Calculated properties

In(101) bonded to MgTiO3(0001) by r2SCAN+rVV10 → metal–substrate distance 2.50 Å
Ta(110) bonded to corundum-structured Al2O3(01−12) by r2SCAN+rVV10 → metal–substrate distance 2.05 Å
Ni(111) bonded to CaO(110) by r2SCAN+rVV10 → metal–substrate distance 2.28 Å
Rh(111) bonded to Ti-terminated PbTiO3(100) by r2SCAN+rVV10 → metal–substrate distance 2.02 Å
Rh(001) on Ti-ended CaTiO3(010) (orthorhombic perovskite structure) by r2SCAN+rVV10 → metal–substrate distance 2.00 Å
W(110) bonded to ZnO(10−10) by r2SCAN+rVV10 → metal–substrate distance 1.98 Å
Cu(001) bonded to rutile-structured TiO2(101) by r2SCAN+rVV10 → metal–substrate distance 1.73 Å
Ag(001) bonded to Li3PO4(110) by r2SCAN+rVV10 → metal–substrate distance 2.43 Å
Al(111) bonded to SrF2(111) by r2SCAN+rVV10 → metal–substrate distance 2.45 Å
TiN(001) bonded to corundum-structured In2O3(11−20) by r2SCAN+rVV10 → metal–substrate distance 1.87 Å
Pt(111) bonded to Ti-terminated PbTiO3(100) by r2SCAN+rVV10 → metal–substrate distance 2.21 Å
Pd(111) bonded to quartz-structured SiO2(0001) by r2SCAN+rVV10 → metal–substrate distance 2.92 Å